crystal, space group, case, method, remark, result
monoclinic ordered Hf₀.₅Zr₀.₅WC₂, C2/m, "neutral Zr on the W site, vs. pure elements, 32 atoms/cell", MS-PBEl, doubtful: it includes the strain energy of another functional's geometry, defect formation energy -1.92 eV
Rb2CaBr4, C2/m, "(001) surface, 8.1 Å film", DFT-PBEsol, -, CBM depth below vacuum 1.52 eV
tetragonal HfRhNi₂, P4/mmm, "neutral C in an interstitial position, vs. pure elements, 32 atoms/cell", r²SCAN+rVV10, -, defect formation energy -0.45 eV
CaB2O4, P1, "neutral B vacancy (3-fold site), 28-atom cell", DFT-PBEsol, -, total magnetization of the cell 1 μB; maximum atom-resolved spin moment 0.617 μB
trigonal InSiO₃, P3̄1m, "(112̄0) facet, 4.8 Å slab", hybrid DFT (HSE06), -, E_surf 0.82 J/m2
monoclinic BaCu₂Si, C2/m, -, SevenNet-l3i5 (machine-learned potential), -, c44 10.21 GPa; isotropic Poisson ratio (VRH) 0.329; polycrystalline longitudinal elastic wave velocity v_l 3.995 km s⁻¹; aggregate shear-wave velocity V_S 2.017 km s⁻¹; Debye temperature derived from elastic moduli 241.7 K
tetragonal Cs₂AgCuBr₆, I4/mmm, -, PET-OMat-S (machine-learned potential), -, c44 4.66 GPa; isotropic Poisson ratio (VRH) 0.284
hexagonal Mg₂RuSn, P6₃/mmc, "(112̄0) facet, 9.1 Å slab", hybrid DFT (HSE06), -, work function 4.19 eV